Computed values

Formula & Space group & Functional & Result & observed \\
\hline
Li7Mn7Ni6Ge7 & R3 & r2SCAN meta-GGA & mass density 6.30 g/cm^3; E$_{coh}$ 3.59 eV/atom; electronic DOS g(E$_F$) 0.20 per eV per atom & - \\
Li$_3$Mg$_2$Si & P6$_3$/mmc & DFT (PBE) & mass density 1.56 g/cm^3; E$_{compound}$ − E$_{competing}$ phases 62 meV/atom; E$_{coh}$ 2.20 eV/atom; electronic DOS g(E$_F$) 0.28 per eV per atom & - \\
La$_2$NbSiN$_5$ & Cc & r2SCAN meta-GGA & mass density 6.32 g/cm^3; E$_{compound}$ − E$_{competing}$ phases -17 meV/atom; E$_{coh}$ 6.30 eV/atom & - \\
RbAsCl$_6$ & R$\bar{3}$m & r2SCAN+rVV10 & mass density 2.92 g/cm^3; E$_{coh}$ 2.57 eV/atom & - \\
CeFe₂C₂ & Fddd & r2SCAN meta-GGA & mass density 8.07 g/cm^3; E$_{compound}$ − E$_{competing}$ phases 98 meV/atom; E$_{coh}$ 5.81 eV/atom; electronic DOS g(E$_F$) 0.92 per eV per atom & - \\
chalcopyrite LiInSe$_2$ & I$\bar{4}$2d & r2SCAN+rVV10 & mass density 4.49 g/cm^3; E$_{compound}$ − E$_{competing}$ phases -55 meV/atom; E$_{coh}$ 3.44 eV/atom & LiInSe2 (orthorhombic, Pna21): density = 4.47 g/cm³ \\
Sc$_2$OsGa & Fm$\bar{3}$m & r2SCAN meta-GGA & mass density 8.39 g/cm^3; E$_{compound}$ − E$_{competing}$ phases -20 meV/atom; E$_{coh}$ 5.33 eV/atom; electronic DOS g(E$_F$) 0.48 per eV per atom & - \\
TiNb4 & I4/m & r2SCAN meta-GGA & mass density 7.80 g/cm^3; E$_{compound}$ − E$_{competing}$ phases 32 meV/atom; E$_{coh}$ 6.05 eV/atom; electronic DOS g(E$_F$) 1.49 per eV per atom & - \\
CsBaF$_3$ & R$\bar{3}$ & r2SCAN meta-GGA & mass density 4.14 g/cm^3; E$_{coh}$ 4.65 eV/atom & - \\
Zr4FeNi & I422 & r2SCAN meta-GGA & mass density 7.11 g/cm^3; E$_{compound}$ − E$_{competing}$ phases 71 meV/atom; E$_{coh}$ 5.48 eV/atom; electronic DOS g(E$_F$) 0.94 per eV per atom & - \\
half-Heusler HfNiSn & - & r2SCAN meta-GGA & mass density 10.53 g/cm^3; E$_{compound}$ − E$_{competing}$ phases -199 meV/atom; E$_{coh}$ 5.44 eV/atom & density = 10.5 g/cm³ (AgAsMg type, powder, X-ray density) \\
Li$_2$VIO$_7$ & P$\bar{1}$ & r2SCAN+U & mass density 4.25 g/cm^3 & - \\
TlIrSe$_2$ & R$\bar{3}$m & r2SCAN+rVV10 & mass density 10.15 g/cm^3; E$_{compound}$ − E$_{competing}$ phases 62 meV/atom; E$_{coh}$ 4.18 eV/atom; electronic DOS g(E$_F$) 0.18 per eV per atom & - \\
RbAg$_3$Cd(CN)$_6$ & P312 & r2SCAN meta-GGA & mass density 3.15 g/cm^3; E$_{compound}$ − E$_{competing}$ phases 313 meV/atom; E$_{coh}$ 4.78 eV/atom & - \\
Li$_2$BeCl$_4$ & Ama2 & DFT (PBE) & mass density 1.81 g/cm^3; E$_{compound}$ − E$_{competing}$ phases 35 meV/atom; E$_{coh}$ 3.48 eV/atom & - \\
ScNi5 & P6/mmm & r2SCAN meta-GGA & mass density 7.50 g/cm^3; E$_{compound}$ − E$_{competing}$ phases 9 meV/atom; E$_{coh}$ 4.81 eV/atom; electronic DOS g(E$_F$) 0.71 per eV per atom & - \\